{"formula": "Fm-3m NiSi2(111) on P-3m1 Er2O2Se(0001), fit 2", "xc": "r²SCAN+rVV10", "shortest interatomic distance across the interface [Å]": 1.75, "interface dipole potential [eV]": 1.16}
{"formula": "rhombohedral RbLaO2(10-14) deposited on cubic gallium arsenide (110)", "xc": "r²SCAN+rVV10 with HSE06 band edges", "valence-band offset (RbLaO2 minus GaAs) [eV]": -1.57, "conduction-band offset (RbLaO2 minus GaAs) [eV]": 1.87}